{"compound": "monoclinic hafnium oxide", "system": "magnesium–tungsten defect pair (Mg(Hf)–W(Hf)), charge +1, spin 1/2, about C1 symmetry, nucleus: W with 7 O at 1.80 to 2.24 Å, part of the defect, 3.7 Å from the atom with the most spin", "method": "DD-PBE0 on HSE06 geometries", "remark": "transition-metal guests' couplings missed their lab check; this charge is never the stable one; the PAW potential made test molecules' isotropic parts too large; the isotropic part lacks core polarization", "A_iso(¹⁸³W) [MHz]": -0.13}